Calculated properties

Q: What does rev-vdW-DF2 give for OCCH2CO/Ir(100)?
A: The minimum bond length from adsorbed-species oxygen to surface iridium is 2.16 angstrom, the minimum bond length from adsorbed-species carbon to surface iridium is 1.98 angstrom, the intra-adsorbate O–C bond length is 1.26 angstrom, the adsorbate C–C bond length is 1.52 angstrom and the intra-adsorbate C–H bond length is 1.10 angstrom.